DFT results

intermetallic FeCo4 (I4/m) by r²SCAN -> volume 11.1 Å3/atom
Rb5TlSe4 (rubidium thallium selenide) (Pmmn) by r²SCAN+rVV10 -> volume 42.5 Å3/atom
MgZn2P2 (magnesium zinc phosphide) (P-3m1) by r²SCAN -> volume 17.3 Å3/atom
intermetallic Ti2Mn4Al3 (I4/mmm) by r²SCAN -> volume 14.7 Å3/atom
Hf2BeSi (hafnium beryllium silicide) (P2_1/m) by r²SCAN -> volume 16.2 Å3/atom
Rb2KAlO3 (rubidium potassium aluminum oxide) (Cmme) by r²SCAN -> volume 18.1 Å3/atom
palladium diphosphide (PdP2) (C2/c) by r²SCAN -> volume 16.9 Å3/atom
Zr4Cr4Si7 (zirconium chromium silicide) (I4/mmm), non-spin-polarized by r²SCAN -> volume 14.8 Å3/atom